Computed values

We ran r²SCAN on tetragonal CuCrSrAs2 in I-4m2, #119 and found that its average volume of strontium atoms by Bader partitioning is 19.7 Å3, its average volume of chromium atoms by Bader partitioning is 12.9 Å3, its average volume of copper atoms by Bader partitioning is 14.4 Å3 and its average volume of arsenic atoms by Bader partitioning is 27.8 Å3.

When orthorhombic BiMg5La6 in Cmmm, #65 is calculated with r²SCAN, the average volume of lanthanum atoms by Bader partitioning is 31.3 Å3, the average volume of magnesium atoms by Bader partitioning is 29.4 Å3 and the average volume of bismuth atoms by Bader partitioning is 44.9 Å3.

We ran r2SCAN+rVV10 on rhombohedral CrSc3K3Te8 in R-3m, #166 and found that its average volume of potassium atoms by Bader partitioning is 22.8 Å3, its average volume of scandium atoms by Bader partitioning is 11.7 Å3, its average volume of chromium atoms by Bader partitioning is 12.8 Å3 and its average volume of tellurium atoms by Bader partitioning is 45.5 Å3.

We ran r²SCAN on tetragonal Au3MgLa2Ge4 in P-4m2, #115 and found that its average volume of lanthanum atoms by Bader partitioning is 22.9 Å3, its average volume of magnesium atoms by Bader partitioning is 6.4 Å3, its average volume of gold atoms by Bader partitioning is 25.1 Å3 and its average volume of germanium atoms by Bader partitioning is 21.3 Å3.

We ran r²SCAN on Ta5Ge3 in I4/mcm and found that its average volume of tantalum atoms by Bader partitioning is 15.7 Å3 and its average volume of germanium atoms by Bader partitioning is 17.8 Å3.

We ran r²SCAN on TiNb6Mo3 in P21/m and found that its average volume of titanium atoms by Bader partitioning is 12.1 Å3, its average volume of niobium atoms by Bader partitioning is 17.1 Å3 and its average volume of molybdenum atoms by Bader partitioning is 18.8 Å3.

When tetragonal AlIr4Ca2Ge3 in P-4m2, #115 is calculated with r²SCAN, the average volume of calcium atoms by Bader partitioning is 13.0 Å3, the average volume of iridium atoms by Bader partitioning is 25.1 Å3, the average volume of aluminum atoms by Bader partitioning is 6.4 Å3 and the average volume of germanium atoms by Bader partitioning is 15.3 Å3.

We ran r2SCAN+rVV10 on rhombohedral CdTl3K3I8 in R-3m, #166 and found that its average volume of potassium atoms by Bader partitioning is 22.8 Å3, its average volume of thallium atoms by Bader partitioning is 34.2 Å3, its average volume of cadmium atoms by Bader partitioning is 19.3 Å3 and its average volume of iodine atoms by Bader partitioning is 53.1 Å3.